Calculated properties

## trigonal In5ScB2N8 [P3m1, no. 156]
DFT (LDA) results
remark: doubtful: it includes the strain energy of another functional's geometry
ΔEf: -0.5 eV per atom

## CuSnBi [Fddd]
PET-OMat-S (machine-learned potential) results
ΔEf: 0.1 eV per atom

## TiAu4 [C2/m]
DFT-r2SCAN results
ΔEf: -0.3 eV per atom

## BaCaAsH [P63mc]
MACE-MPA-0 (machine-learned potential) results
ΔEf: -0.9 eV per atom

## trigonal Ga2Pt2ScMg [P-3m1, no. 164]
DFT-r2SCAN results
ΔEf: -0.9 eV per atom

## tetragonal ZrHf4N4 [I4/m, no. 87]
DFT-HSE06 results
ΔEf: -1.6 eV per atom

## monoclinic PdNi4Co3 [P2/m, no. 10]
DFT-HSE06 results
remark: doubtful: it includes the strain energy of another functional's geometry
ΔEf: -0.1 eV per atom

## cubic NbCaS3 [Pm-3m, no. 221]
DFT-HSE06 results
remark: doubtful: it includes the strain energy of another functional's geometry
ΔEf: -1.3 eV per atom